Calculated properties

compound	system	method	remark	zero-point correction to the reaction energy (from the separated reactants to the separated products) [eV]
fluorinated monoclinic ZrO2(-111), with 18.0 F per nm²	ligand transfer F* + CCl4 → Cl* + CFCl3, which hands Cl to a top Zr atom (originally bonded to 5 F and 3 O), 1.33 nm² cell	r2SCAN+rVV10	other bonds change too; the product has a lower form; the starting site has a lower form; the surface is metastable, as it has a lower form	0.02